DD-PBE0 on HSE06 geometries gives N$_{O}$ in monoclinic hafnium oxide (charge +2, spin 1/2, on the O site with 3 Hf at a mean 2.08 Å, about C1 symmetry, nucleus: Hf with 6 O at 2.05 to 2.23 Å and 1 N at 2.24 Å, 2.24 Å from the atom with the most spin) (remark: the isotropic part lacks core polarization) an isotropic ¹⁷⁷Hf hyperfine coupling a of -15.4 MHz and an axial ¹⁷⁷Hf hyperfine coupling b (A∥ = a + 2b) of -0.83 MHz.